Computed values

Within PBE+D3(BJ), monoclinic W4S3Se5 (#8) (remark: doubtful) is found to have an average electron effective mass of 0.47 m0.
Within LDA, cubic LiTl2SbI6 (#225) is found to have an average electron effective mass of 0.35 m0.